Relaxed structures from a DFT study of a neutral O atom on C's site in H-covered 3C-SiC(001)-2×1

They can include metastable forms and reference structures, such as a clean host or a free molecule. Learned potentials proposed many of the starting structures, and made any amorphous part.

A slab (C111H32OSi112), relaxed in r2SCAN+rVV10 with the first 48 atoms held:
256
Lattice="12.311 0 0 0 12.311 0 0 0 30" pbc="T T F"
H 0.355 1.539 6
H 2.723 1.539 6
H 6.511 1.539 6
H 8.878 1.539 6
H 0.355 4.617 6
H 2.723 4.617 6
H 6.511 4.617 6
H 8.878 4.617 6
H 0.355 7.694 6
H 2.723 7.694 6
H 6.511 7.694 6
H 8.878 7.694 6
H 0.355 10.772 6
H 2.723 10.772 6
H 6.511 10.772 6
H 8.878 10.772 6
C 0.739 1.539 7.01
C 2.339 1.539 7.01
C 6.894 1.539 7.01
C 8.494 1.539 7.01
C 0.739 4.617 7.01
C 2.339 4.617 7.01
C 6.894 4.617 7.01
C 8.494 4.617 7.01
C 0.739 7.694 7.01
C 2.339 7.694 7.01
C 6.894 7.694 7.01
C 8.494 7.694 7.01
C 0.739 10.772 7.01
C 2.339 10.772 7.01
C 6.894 10.772 7.01
C 8.494 10.772 7.01
Si 0 0 7.913
Si 3.078 0 7.913
Si 6.156 0 7.913
Si 9.233 0 7.913
Si 0 3.078 7.913
Si 3.078 3.078 7.913
Si 6.156 3.078 7.913
Si 9.233 3.078 7.913
Si 0 6.156 7.913
Si 3.078 6.156 7.913
Si 6.156 6.156 7.913
Si 9.233 6.156 7.913
Si 0 9.233 7.913
Si 3.078 9.233 7.913
Si 6.156 9.233 7.913
Si 9.233 9.233 7.913
C 4.617 0 8.927
C 10.772 0 8.927
C 4.617 3.079 8.927
C 10.772 3.079 8.927
C 4.618 6.156 8.931
C 10.771 6.156 8.931
C 4.619 9.23 8.932
C 10.77 9.23 8.932
C 1.539 0.002 9.148
C 1.539 3.08 9.146
C 7.694 3.075 9.142
C 1.539 6.158 9.15
C 1.539 9.235 9.146
C 7.694 9.233 9.145
C 7.694 12.31 9.148
C 7.694 6.155 9.151
Si 4.615 1.537 10.1
Si 10.774 1.537 10.1
Si 4.611 4.621 10.099
Si 7.694 4.608 10.148
Si 10.778 4.621 10.099
Si 4.616 7.686 10.109
Si 10.773 7.686 10.109
Si 4.616 10.774 10.102
Si 10.773 10.774 10.102
Si 1.539 1.542 10.157
Si 7.694 1.539 10.156
Si 1.539 4.617 10.158
Si 1.539 7.7 10.158
Si 7.694 7.7 10.154
Si 1.539 10.773 10.158
Si 7.694 10.77 10.159
C 3.107 1.543 11.214
C 6.126 1.538 11.212
C 9.263 1.538 11.212
C 12.282 1.543 11.214
C 3.107 4.618 11.217
C 6.132 4.606 11.21
C 9.257 4.606 11.21
C 12.282 4.618 11.217
C 3.107 7.701 11.218
C 6.143 7.691 11.231
C 9.246 7.691 11.231
C 12.282 7.701 11.218
C 3.107 10.776 11.215
C 6.127 10.772 11.215
C 9.262 10.772 11.215
C 12.282 10.776 11.215
Si 6.064 6.139 12.236
Si 9.325 6.139 12.236
Si 3.099 0.005 12.299
Si 6.132 0.002 12.301
Si 9.257 0.002 12.301
Si 12.29 0.005 12.299
Si 3.095 3.08 12.3
Si 6.134 3.069 12.295
Si 9.255 3.069 12.295
Si 12.294 3.08 12.3
Si 3.103 6.161 12.292
Si 12.286 6.161 12.292
Si 3.096 9.241 12.302
Si 6.136 9.241 12.3
Si 9.254 9.241 12.3
Si 12.293 9.241 12.302
O 7.694 6.005 13.268
C 1.539 0.006 13.374
C 4.617 0.006 13.405
C 7.694 0.011 13.375
C 10.772 0.006 13.405
C 1.539 3.083 13.376
C 4.619 3.084 13.405
C 7.694 3.082 13.366
C 10.77 3.084 13.405
C 1.539 6.163 13.375
C 4.639 6.162 13.409
C 10.75 6.162 13.409
C 1.539 9.241 13.377
C 4.62 9.239 13.408
C 10.769 9.239 13.408
C 7.694 9.257 13.368
Si 1.539 1.546 14.475
Si 4.615 1.543 14.484
Si 7.694 1.547 14.48
Si 10.774 1.543 14.484
Si 7.694 4.542 14.505
Si 1.539 4.621 14.472
Si 4.613 4.624 14.484
Si 10.776 4.624 14.484
Si 1.539 7.706 14.475
Si 4.613 7.703 14.486
Si 10.776 7.703 14.486
Si 1.539 10.779 14.476
Si 4.615 10.785 14.487
Si 7.694 10.791 14.491
Si 10.774 10.785 14.486
Si 7.695 7.935 14.643
C 6.162 4.642 15.549
C 9.227 4.642 15.549
C 3.081 1.548 15.567
C 12.308 1.548 15.567
C 6.152 1.552 15.567
C 9.237 1.552 15.567
C 3.082 4.627 15.565
C 12.307 4.627 15.565
C 3.082 7.704 15.566
C 6.135 7.709 15.585
C 9.254 7.709 15.585
C 12.308 7.704 15.566
C 3.081 10.782 15.569
C 6.149 10.79 15.572
C 9.24 10.79 15.572
C 12.309 10.782 15.569
Si 3.091 0.01 16.656
Si 6.14 0.016 16.66
Si 9.249 0.016 16.66
Si 12.298 0.01 16.656
Si 3.088 3.087 16.652
Si 6.152 3.089 16.651
Si 9.237 3.089 16.651
Si 12.301 3.087 16.652
Si 3.093 6.166 16.652
Si 6.139 6.167 16.66
Si 9.25 6.167 16.66
Si 12.296 6.166 16.652
Si 3.088 9.246 16.656
Si 12.301 9.246 16.656
Si 6.144 9.264 16.671
Si 9.245 9.263 16.671
C 1.539 0.011 17.719
C 7.695 0.015 17.72
C 1.539 3.09 17.716
C 7.695 3.095 17.717
C 1.539 6.167 17.714
C 7.695 6.171 17.715
C 1.539 9.244 17.719
C 7.695 9.25 17.729
C 4.616 0.014 17.775
C 10.773 0.014 17.775
C 4.62 3.095 17.764
C 10.769 3.095 17.764
C 4.617 6.168 17.771
C 10.772 6.168 17.771
C 4.613 9.25 17.778
C 10.776 9.25 17.778
Si 1.539 1.552 18.785
Si 7.695 1.555 18.788
Si 1.539 4.629 18.783
Si 7.695 4.631 18.788
Si 1.539 7.706 18.785
Si 7.695 7.71 18.791
Si 1.539 10.784 18.788
Si 7.695 10.79 18.795
Si 4.618 1.554 18.88
Si 10.771 1.554 18.88
Si 4.617 4.63 18.881
Si 10.772 4.63 18.881
Si 4.617 7.708 18.883
Si 10.773 7.708 18.883
Si 4.614 10.79 18.888
Si 10.775 10.79 18.887
C 0.02 1.554 19.921
C 3.058 1.554 19.921
C 6.176 1.555 19.923
C 9.213 1.555 19.923
C 0.02 4.629 19.92
C 3.058 4.629 19.92
C 6.176 4.631 19.922
C 9.213 4.631 19.922
C 0.021 7.706 19.923
C 3.057 7.706 19.923
C 6.175 7.708 19.924
C 9.214 7.708 19.924
C 0.022 10.787 19.927
C 3.056 10.787 19.927
C 6.174 10.789 19.928
C 9.215 10.789 19.928
Si 0.349 0.017 20.961
Si 2.729 0.017 20.961
Si 6.504 0.018 20.963
Si 8.885 0.018 20.963
Si 0.349 3.092 20.959
Si 2.729 3.092 20.959
Si 6.504 3.093 20.961
Si 8.885 3.093 20.961
Si 0.348 6.167 20.959
Si 2.729 6.167 20.959
Si 6.504 6.169 20.962
Si 8.885 6.169 20.962
Si 0.349 9.245 20.961
Si 2.729 9.245 20.961
Si 6.504 9.248 20.963
Si 8.885 9.248 20.963
H 3.443 0.019 22.264
H 5.792 0.022 22.267
H 9.598 0.022 22.266
H 11.946 0.019 22.264
H 3.444 3.092 22.261
H 5.788 3.094 22.262
H 9.601 3.095 22.262
H 11.945 3.092 22.261
H 3.443 6.165 22.262
H 5.791 6.167 22.264
H 9.598 6.167 22.264
H 11.946 6.165 22.262
H 3.444 9.243 22.263
H 5.79 9.245 22.265
H 9.599 9.245 22.265
H 11.945 9.243 22.264

A slab (C111H32OSi112), relaxed in r2SCAN+rVV10 with the first 48 atoms held:
256
Lattice="12.311 0 0 0 12.311 0 0 0 30" pbc="T T F"
H 0.355 1.539 6
H 2.723 1.539 6
H 6.511 1.539 6
H 8.878 1.539 6
H 0.355 4.617 6
H 2.723 4.617 6
H 6.511 4.617 6
H 8.878 4.617 6
H 0.355 7.694 6
H 2.723 7.694 6
H 6.511 7.694 6
H 8.878 7.694 6
H 0.355 10.772 6
H 2.723 10.772 6
H 6.511 10.772 6
H 8.878 10.772 6
C 0.739 1.539 7.01
C 2.339 1.539 7.01
C 6.894 1.539 7.01
C 8.494 1.539 7.01
C 0.739 4.617 7.01
C 2.339 4.617 7.01
C 6.894 4.617 7.01
C 8.494 4.617 7.01
C 0.739 7.694 7.01
C 2.339 7.694 7.01
C 6.894 7.694 7.01
C 8.494 7.694 7.01
C 0.739 10.772 7.01
C 2.339 10.772 7.01
C 6.894 10.772 7.01
C 8.494 10.772 7.01
Si 0 0 7.913
Si 3.078 0 7.913
Si 6.156 0 7.913
Si 9.233 0 7.913
Si 0 3.078 7.913
Si 3.078 3.078 7.913
Si 6.156 3.078 7.913
Si 9.233 3.078 7.913
Si 0 6.156 7.913
Si 3.078 6.156 7.913
Si 6.156 6.156 7.913
Si 9.233 6.156 7.913
Si 0 9.233 7.913
Si 3.078 9.233 7.913
Si 6.156 9.233 7.913
Si 9.233 9.233 7.913
C 4.617 0 8.928
C 10.772 0 8.926
C 4.617 3.079 8.931
C 10.772 3.078 8.928
C 4.617 6.156 8.932
C 10.772 6.156 8.928
C 4.617 9.232 8.931
C 10.772 9.233 8.928
C 1.54 0 9.143
C 7.694 0 9.143
C 1.542 6.156 9.143
C 7.692 6.156 9.143
C 1.543 3.078 9.15
C 7.69 3.079 9.151
C 1.543 9.233 9.15
C 7.69 9.232 9.151
Si 4.617 1.544 10.103
Si 10.772 1.542 10.101
Si 4.617 4.608 10.097
Si 10.772 4.612 10.1
Si 4.617 7.703 10.097
Si 10.772 7.7 10.1
Si 4.617 10.767 10.103
Si 10.772 10.769 10.101
Si 1.538 1.535 10.157
Si 7.696 1.535 10.157
Si 1.531 4.621 10.154
Si 7.702 4.621 10.154
Si 1.531 7.69 10.154
Si 7.702 7.69 10.154
Si 1.538 10.776 10.157
Si 7.696 10.776 10.157
C 3.106 1.537 11.213
C 6.128 1.537 11.213
C 9.262 1.538 11.212
C 12.282 1.538 11.212
C 3.115 4.618 11.221
C 6.119 4.618 11.221
C 9.262 4.617 11.214
C 12.282 4.617 11.214
C 3.115 7.693 11.221
C 6.119 7.692 11.222
C 9.262 7.694 11.214
C 12.282 7.694 11.214
C 3.106 10.774 11.213
C 6.128 10.774 11.213
C 9.262 10.773 11.212
C 12.282 10.773 11.212
Si 2.99 6.155 12.224
Si 6.242 6.155 12.226
Si 3.093 0 12.3
Si 6.14 0 12.3
Si 9.253 0 12.298
Si 12.292 0 12.298
Si 3.097 3.07 12.293
Si 6.137 3.07 12.293
Si 9.258 3.075 12.297
Si 12.287 3.075 12.297
Si 9.254 6.156 12.292
Si 12.291 6.156 12.292
Si 3.097 9.241 12.293
Si 6.137 9.241 12.293
Si 9.258 9.236 12.297
Si 12.287 9.236 12.297
C 1.539 0 13.372
C 4.617 0 13.402
C 7.695 0 13.372
C 10.772 0 13.403
C 1.541 3.08 13.371
C 4.617 3.084 13.391
C 7.693 3.08 13.371
C 10.772 3.078 13.402
C 1.547 6.156 13.382
O 4.619 6.154 13.402
C 7.686 6.156 13.382
C 10.772 6.156 13.404
C 1.541 9.232 13.371
C 4.617 9.228 13.391
C 7.693 9.232 13.371
C 10.772 9.234 13.402
Si 1.537 1.534 14.471
Si 4.617 1.539 14.486
Si 7.697 1.535 14.471
Si 10.772 1.54 14.48
Si 4.617 4.511 14.547
Si 1.532 4.617 14.474
Si 7.702 4.617 14.474
Si 10.772 4.612 14.478
Si 1.532 7.695 14.474
Si 7.702 7.695 14.474
Si 10.772 7.699 14.479
Si 4.617 7.803 14.548
Si 1.537 10.777 14.471
Si 4.617 10.773 14.486
Si 7.697 10.777 14.471
Si 10.772 10.771 14.48
C 3.08 1.54 15.561
C 6.154 1.54 15.561
C 9.237 1.539 15.562
C 12.308 1.539 15.562
C 3.081 4.628 15.553
C 6.153 4.628 15.554
C 9.237 4.617 15.562
C 12.308 4.617 15.562
C 3.081 7.683 15.554
C 6.153 7.683 15.554
C 9.237 7.695 15.562
C 12.308 7.695 15.562
C 3.08 10.772 15.561
C 6.154 10.772 15.561
C 9.237 10.772 15.562
C 12.308 10.772 15.562
Si 3.087 0 16.649
Si 6.147 0 16.649
Si 9.244 0 16.648
Si 12.301 0 16.648
Si 3.097 3.073 16.649
Si 6.137 3.072 16.649
Si 9.248 3.076 16.649
Si 12.297 3.076 16.649
Si 9.242 6.156 16.647
Si 12.303 6.156 16.647
Si 3.097 9.239 16.65
Si 6.137 9.239 16.65
Si 9.248 9.235 16.649
Si 12.297 9.235 16.649
Si 3.085 6.156 16.655
Si 6.149 6.156 16.655
C 1.54 0 17.712
C 7.694 0 17.712
C 1.541 3.08 17.707
C 7.693 3.08 17.707
C 1.54 6.156 17.711
C 7.694 6.156 17.711
C 1.541 9.231 17.707
C 7.693 9.231 17.707
C 4.617 0 17.763
C 10.772 0 17.763
C 4.617 3.08 17.767
C 10.772 3.079 17.765
C 4.617 6.156 17.762
C 10.772 6.156 17.762
C 4.617 9.231 17.767
C 10.772 9.233 17.765
Si 1.54 1.539 18.778
Si 7.694 1.539 18.778
Si 1.54 4.617 18.78
Si 7.694 4.617 18.78
Si 1.54 7.694 18.78
Si 7.694 7.694 18.78
Si 1.54 10.773 18.778
Si 7.694 10.773 18.778
Si 4.617 1.539 18.876
Si 10.773 1.539 18.873
Si 4.617 4.616 18.878
Si 10.773 4.617 18.873
Si 4.617 7.695 18.878
Si 10.773 7.694 18.873
Si 4.617 10.773 18.876
Si 10.773 10.772 18.873
C 0.021 1.54 19.914
C 3.058 1.539 19.915
C 6.176 1.539 19.915
C 9.213 1.54 19.914
C 0.021 4.617 19.914
C 3.058 4.617 19.916
C 6.176 4.617 19.916
C 9.213 4.617 19.914
C 0.021 7.694 19.914
C 3.058 7.694 19.916
C 6.176 7.694 19.916
C 9.213 7.694 19.914
C 0.021 10.772 19.914
C 3.058 10.772 19.915
C 6.176 10.772 19.915
C 9.213 10.772 19.914
Si 0.349 0 20.951
Si 2.729 0 20.952
Si 6.505 0 20.952
Si 8.885 0 20.952
Si 0.348 3.078 20.952
Si 2.73 3.078 20.953
Si 6.505 3.078 20.953
Si 8.886 3.078 20.952
Si 0.349 6.156 20.953
Si 2.729 6.156 20.954
Si 6.505 6.156 20.954
Si 8.886 6.156 20.953
Si 0.348 9.233 20.952
Si 2.729 9.234 20.953
Si 6.505 9.233 20.953
Si 8.886 9.233 20.952
H 3.445 0.001 22.254
H 5.789 0 22.254
H 9.601 0 22.253
H 11.944 0.001 22.253
H 3.443 3.077 22.256
H 5.791 3.078 22.256
H 9.599 3.079 22.255
H 11.947 3.079 22.255
H 3.446 6.155 22.255
H 5.789 6.156 22.255
H 9.603 6.156 22.254
H 11.943 6.155 22.254
H 3.443 9.233 22.255
H 5.791 9.233 22.256
H 9.599 9.233 22.255
H 11.947 9.233 22.255

A slab (C111H32OSi112), relaxed in r2SCAN+rVV10 with the first 48 atoms held:
256
Lattice="12.311 0 0 0 12.311 0 0 0 30" pbc="T T F"
H 0.355 1.539 6
H 2.723 1.539 6
H 6.511 1.539 6
H 8.878 1.539 6
H 0.355 4.617 6
H 2.723 4.617 6
H 6.511 4.617 6
H 8.878 4.617 6
H 0.355 7.694 6
H 2.723 7.694 6
H 6.511 7.694 6
H 8.878 7.694 6
H 0.355 10.772 6
H 2.723 10.772 6
H 6.511 10.772 6
H 8.878 10.772 6
C 0.739 1.539 7.01
C 2.339 1.539 7.01
C 6.894 1.539 7.01
C 8.494 1.539 7.01
C 0.739 4.617 7.01
C 2.339 4.617 7.01
C 6.894 4.617 7.01
C 8.494 4.617 7.01
C 0.739 7.694 7.01
C 2.339 7.694 7.01
C 6.894 7.694 7.01
C 8.494 7.694 7.01
C 0.739 10.772 7.01
C 2.339 10.772 7.01
C 6.894 10.772 7.01
C 8.494 10.772 7.01
Si 0 0 7.913
Si 3.078 0 7.913
Si 6.156 0 7.913
Si 9.233 0 7.913
Si 0 3.078 7.913
Si 3.078 3.078 7.913
Si 6.156 3.078 7.913
Si 9.233 3.078 7.913
Si 0 6.156 7.913
Si 3.078 6.156 7.913
Si 6.156 6.156 7.913
Si 9.233 6.156 7.913
Si 0 9.233 7.913
Si 3.078 9.233 7.913
Si 6.156 9.233 7.913
Si 9.233 9.233 7.913
C 4.617 0.001 8.927
C 4.617 3.08 8.931
C 10.772 3.076 8.928
C 4.617 6.155 8.931
C 10.772 6.153 8.928
C 4.617 9.234 8.926
C 10.772 9.23 8.928
C 10.772 12.309 8.926
C 1.539 0 9.143
C 7.695 0 9.143
C 1.542 6.155 9.144
C 7.692 6.155 9.144
C 1.54 9.234 9.147
C 7.694 9.234 9.147
C 1.545 3.08 9.153
C 7.688 3.08 9.153
Si 4.617 1.543 10.105
Si 10.772 1.538 10.101
Si 4.617 4.609 10.099
Si 10.772 4.609 10.101
Si 4.617 7.705 10.091
Si 10.772 7.694 10.101
Si 4.617 10.77 10.1
Si 10.772 10.767 10.1
Si 1.538 1.534 10.158
Si 7.695 1.534 10.158
Si 1.536 4.622 10.16
Si 7.698 4.622 10.16
Si 1.531 7.693 10.151
Si 7.702 7.693 10.151
Si 1.537 10.775 10.155
Si 7.697 10.775 10.155
C 3.105 1.535 11.213
C 6.128 1.535 11.213
C 9.262 1.534 11.213
C 12.282 1.534 11.213
C 3.121 4.626 11.233
C 6.112 4.626 11.233
C 9.261 4.612 11.215
C 12.283 4.612 11.215
C 3.11 7.7 11.208
C 6.123 7.7 11.208
C 9.261 7.69 11.214
C 12.283 7.69 11.214
C 3.105 10.774 11.209
C 6.128 10.774 11.209
C 9.262 10.768 11.212
C 12.282 10.768 11.212
Si 3.032 6.173 12.239
Si 6.201 6.173 12.239
Si 3.098 3.068 12.295
Si 6.135 3.068 12.295
Si 9.256 3.07 12.299
Si 12.288 3.07 12.299
Si 9.249 6.15 12.293
Si 12.295 6.15 12.293
Si 3.096 9.242 12.29
Si 6.138 9.242 12.29
Si 9.257 9.23 12.297
Si 12.287 9.23 12.297
Si 3.094 12.308 12.3
Si 6.139 12.308 12.3
Si 9.253 12.306 12.299
Si 12.292 12.306 12.299
O 4.617 6.318 13.288
C 4.617 3.041 13.386
C 1.542 3.071 13.373
C 7.691 3.071 13.373
C 10.772 3.069 13.403
C 1.562 6.149 13.377
C 7.671 6.149 13.377
C 10.772 6.147 13.404
C 1.541 9.225 13.37
C 4.617 9.23 13.388
C 7.693 9.225 13.37
C 10.772 9.226 13.402
C 1.538 12.303 13.371
C 4.617 12.296 13.403
C 7.695 12.303 13.371
C 10.772 12.303 13.404
Si 1.536 1.523 14.474
Si 4.617 1.514 14.496
Si 7.697 1.523 14.474
Si 10.772 1.531 14.482
Si 1.534 4.608 14.474
Si 7.699 4.608 14.474
Si 10.772 4.602 14.481
Si 1.535 7.686 14.472
Si 7.698 7.685 14.472
Si 10.772 7.689 14.479
Si 4.617 7.768 14.502
Si 1.537 10.768 14.472
Si 4.617 10.763 14.484
Si 7.696 10.767 14.472
Si 10.772 10.763 14.481
Si 4.617 4.343 14.66
C 3.091 7.665 15.541
C 6.142 7.665 15.541
C 3.076 1.518 15.566
C 6.157 1.518 15.566
C 9.237 1.528 15.564
C 12.308 1.528 15.564
C 3.06 4.604 15.578
C 6.174 4.604 15.578
C 9.236 4.605 15.562
C 12.309 4.605 15.562
C 9.235 7.682 15.56
C 12.31 7.682 15.56
C 3.08 10.756 15.561
C 6.153 10.756 15.561
C 9.236 10.761 15.563
C 12.308 10.761 15.563
Si 9.241 6.142 16.648
Si 12.303 6.142 16.648
Si 3.099 9.219 16.645
Si 6.134 9.219 16.645
Si 9.246 9.222 16.648
Si 12.298 9.222 16.648
Si 3.094 3.045 16.664
Si 6.139 3.045 16.664
Si 9.247 3.063 16.652
Si 12.297 3.063 16.652
Si 3.086 6.142 16.654
Si 6.148 6.142 16.654
Si 3.085 12.292 16.654
Si 6.149 12.292 16.654
Si 9.243 12.299 16.651
Si 12.301 12.299 16.651
C 1.536 3.058 17.718
C 7.697 3.058 17.718
C 1.54 6.141 17.712
C 7.693 6.141 17.712
C 1.543 9.213 17.705
C 7.69 9.213 17.705
C 1.538 12.294 17.716
C 7.695 12.294 17.716
C 4.617 3.059 17.78
C 10.772 3.064 17.768
C 4.617 6.138 17.762
C 10.772 6.142 17.762
C 4.617 9.214 17.766
C 10.772 9.218 17.764
C 4.617 12.294 17.767
C 10.772 12.297 17.766
Si 1.536 1.519 18.787
Si 7.697 1.519 18.787
Si 1.54 4.601 18.782
Si 7.694 4.601 18.782
Si 1.54 7.678 18.78
Si 7.694 7.678 18.78
Si 1.54 10.754 18.779
Si 7.693 10.754 18.779
Si 4.617 1.519 18.885
Si 10.772 1.524 18.877
Si 4.617 4.599 18.882
Si 10.772 4.603 18.874
Si 4.617 7.678 18.877
Si 10.772 7.68 18.872
Si 4.617 10.754 18.877
Si 10.772 10.756 18.873
C 0.018 1.521 19.922
C 3.056 1.52 19.922
C 6.177 1.52 19.922
C 9.215 1.521 19.922
C 0.02 4.602 19.916
C 3.057 4.601 19.919
C 6.176 4.601 19.919
C 9.213 4.602 19.916
C 0.02 7.678 19.914
C 3.058 7.677 19.916
C 6.176 7.677 19.916
C 9.213 7.678 19.914
C 0.021 10.753 19.914
C 3.057 10.754 19.917
C 6.176 10.754 19.917
C 9.213 10.753 19.914
Si 0.347 3.063 20.955
Si 2.728 3.062 20.956
Si 6.505 3.062 20.956
Si 8.886 3.063 20.955
Si 0.347 6.141 20.954
Si 2.727 6.14 20.956
Si 6.506 6.14 20.956
Si 8.886 6.141 20.954
Si 0.348 9.216 20.953
Si 2.729 9.216 20.955
Si 6.504 9.216 20.955
Si 8.886 9.216 20.953
Si 0.347 12.291 20.956
Si 2.727 12.291 20.957
Si 6.506 12.291 20.957
Si 8.886 12.291 20.956
H 3.441 3.065 22.26
H 5.792 3.064 22.26
H 9.598 3.066 22.259
H 11.946 3.066 22.259
H 3.444 6.141 22.257
H 5.789 6.141 22.257
H 9.603 6.144 22.255
H 11.942 6.144 22.255
H 3.442 9.215 22.257
H 5.791 9.215 22.257
H 9.599 9.215 22.256
H 11.945 9.215 22.256
H 3.443 12.288 22.259
H 5.79 12.288 22.259
H 9.602 12.283 22.258
H 11.942 12.283 22.258
